First-principles data

orthorhombic MgMnSn4 intermetallic (space group Fmmm, No. 69), neutral Mn self-interstitial (Mn_i), 24-atom cell | r²SCAN+rVV10 | density of electronic states g(E) within roughly 0.4 eV on either side of the Fermi level: 0.443 states/eV per atom | spin polarisation near the Fermi level: -1.34 % | total magnetization of the cell: 3.564 Bohr magnetons | maximum local spin moment: 3.614 Bohr magnetons
tetragonal Mn2CoPtNi2Al2 (space group P-4m2, No. 115) | GGA-PBEsol | density of electronic states g(E) within roughly 0.4 eV on either side of the Fermi level: 0.527 states/eV per atom | spin polarisation near the Fermi level: 3.56 % | maximum local spin moment: 3.202 Bohr magnetons
orthorhombic Ti2NbAl9 intermetallic (space group Immm, No. 71) | optB88-vdW | density of electronic states g(E) within roughly 0.4 eV on either side of the Fermi level: 0.372 states/eV per atom
trigonal hafnium platinum selenide HfPt4Se10 (space group P-3m1, No. 164), neutral vacancy on the Se sublattice (V_Se) (site 3 of 5), 45-atom cell | r²SCAN+D3(BJ) | density of electronic states g(E) within roughly 0.4 eV on either side of the Fermi level: 0.208 states/eV per atom
rhombohedral titanium tantalum vanadium carbide TiTa2VC3 (space group R3m, No. 160) | r²SCAN | density of electronic states g(E) within roughly 0.4 eV on either side of the Fermi level: 0.528 states/eV per atom
trigonal scandium palladium silicide Sc6PdSi2 (space group P31m, No. 157), neutral vacancy on the Sc sublattice (V_Sc) (11-fold site), 27-atom cell | r²SCAN | density of electronic states g(E) within roughly 0.4 eV on either side of the Fermi level: 1.009 states/eV per atom
tetragonal Zr2TiSn intermetallic (space group P4/mmm, No. 123) | r²SCAN+SOC | density of electronic states g(E) within roughly 0.4 eV on either side of the Fermi level: 1.198 states/eV per atom
tetragonal Ba2AuIn3Al4 intermetallic (space group P-4m2, No. 115), neutral antisite In on the Al sublattice (In_Al) (site 2 of 3), 30-atom cell | r²SCAN+D4 | density of electronic states g(E) within roughly 0.4 eV on either side of the Fermi level: 0.340 states/eV per atom
hexagonal magnesium aluminum boride Mg2Al3B10 (space group P6/mmm, No. 191) | vdW-DF | density of electronic states g(E) within roughly 0.4 eV on either side of the Fermi level: 0.100 states/eV per atom
tetragonal Mo6PtAl intermetallic (space group P-4m2, No. 115), neutral antisite Mo on the Al sublattice (Mo_Al), 32-atom cell | HSE | density of electronic states g(E) within roughly 0.4 eV on either side of the Fermi level: 0.578 states/eV per atom
tetragonal Cs2TaClBr5 (space group I4mm, No. 107), Nb replacing Ta (Nb_Ta), 1 in 4 | GGA-PBEsol | density of electronic states g(E) within roughly 0.4 eV on either side of the Fermi level: 0.760 states/eV per atom
orthorhombic Zr3SiC (space group Cmcm, No. 63), As replacing Si (As_Si), 25% As | HSE | density of electronic states g(E) within roughly 0.4 eV on either side of the Fermi level: 0.409 states/eV per atom